DFT results

| crystal | theory | shortest distance across [Å] | interface dipole [eV] |
|---|---|---|---|
| hexagonal Co(0001)/Ge₂As₂Te₅(0001) | r2SCAN+rVV10 | 2.64 | 0.957 |
| Pm-3m YMg(100) on P4/nmm AgLaOS(001), fit 2 | r2SCAN+rVV10 | 2.56 | -0.299 |
| Cu(100)/cubic PbTiO₃(100) | r2SCAN+rVV10 | 2.05 | 0.709 |
| BaMoO₃(111)/Bi₂Se₃(0001) | r2SCAN+rVV10 | 2.45 | -0.720 |
| Fm-3m ThSe(100) on Pnma MgB4(001) | r2SCAN+rVV10 | 2.57 | -2.01 |
| P42/nmc Nb4O5(201) on P63/mmc InGaO3(10-10) | r2SCAN+rVV10 | 1.93 | -0.399 |
| Al(111)/LaGaO₃(110), fit 3 | r2SCAN+rVV10 | 1.81 | 0.865 |
| IrO₂(100)/Ag₃PS₄(100) | r2SCAN+rVV10 | 1.67 | 1.60 |